{"formula": "1,2,4-triazole adsorbed on Mo(110), with half a layer of O in threefold hollows (2×1)", "case": "molecular adsorption, coverage 0.89 nm⁻²", "xc": "vdW-DF2", "shortest bond from adsorbate N to surface Mo [Å]": 2.37}
{"formula": "N2 adsorbed on Mo/N-terminated β-Mo2N(001)", "xc": "rev-vdW-DF2", "shortest bond from adsorbate N to surface Mo [Å]": 2.08, "N-N bond length within the adsorbate [Å]": 1.32}